Simulation summary

cubic Ti13Ni6Pt12N6 [Pm-3m, cubic] was studied in DFT-r2SCAN, where its formation energy equals -1.05 eV/atom.